First-principles data

YCo (#166) by r2SCAN meta-GGA → rigidity modulus 26 GPa, modulus of elasticity in tension 68 GPa
AuSb4P5 (#2) by r2SCAN+rVV10 → ΔH_f 0.04 eV atom⁻¹
Be4Co3Al5O16 (#6) by r2SCAN+U → theoretical density 4.40 g/cc, E_hull (compound itself excluded from the hull) 27 meV atom⁻¹
SiB2CS2 (#156) by HSE06 hybrid DFT → calculated minimum direct band gap 3.92 eV
CdSnAs2 (cadmium tin arsenide) (#166) by r2SCAN+rVV10 → ΔH_f -0.05 eV atom⁻¹ [measured: CdSnAs2 (I-42d): formation enthalpy = -60.7 kJ/mol, or -0.157 eV/atom]
TiSnWO7 (P-1) by r2SCAN+rVV10 → theoretical density 6.73 g/cc, E_hull (compound itself excluded from the hull) 14 meV atom⁻¹, cohesive energy 6.19 eV atom⁻¹
Cs3PdPb4 (#59) by r2SCAN+DMFT at 600 K with a fixed double counting, paramagnetic → paramagnetic DMFT band gap 0.0 eV, m*/m_DFT from DMFT 1.01, DMFT Sommerfeld coefficient C_el/T per formula unit 5.1 mJ/(mol K²), maximum DMFT instantaneous local moment √⟨m_z²⟩ 0.62 μB, max. long-lived local moment m_z (DMFT, PM phase) 0.00 μB
NiIr2O5 (#12) by r2SCAN+U (remark: the magnetic order is undecided) → total magnetic moment per atom 0.04 μB/atom
Ti5Mn4SnH4 (Cmmm) by r2SCAN meta-GGA → ΔH_f -0.32 eV atom⁻¹
SrZrO3 (strontium zirconate) (#14) by DD-r2SCANH with spin-orbit coupling → calculated band gap 6.99 eV
CsScGeS4 (I222) by G0W0@r2SCAN, before the exciton → calculated fundamental gap from G0W0 without electron–hole interaction 4.77 eV
Fe3Ta2Mo2O12 (#1) by r2SCAN+U → theoretical density 6.80 g/cc, E_hull (compound itself excluded from the hull) 91 meV atom⁻¹
FeNiAl2 (P4/mmm) by r2SCAN meta-GGA → B_0 141 GPa
CuPdO2 (P42/mmc) by r2SCAN+U+rVV10 → maximum on-site magnetic moment 0.60 μB, saturation magnetization 0.00 T, magnitude of the spin polarization at the Fermi level 0.00 %, energy advantage of parallel spin alignment over the best alternative arrangement -21.5 meV per magnetic atom
Zn4SiN4 (#7) by r2SCAN meta-GGA → calculated band gap 0.52 eV
FeZrO4 (#1) by r2SCAN+U → ΔH_f -2.56 eV atom⁻¹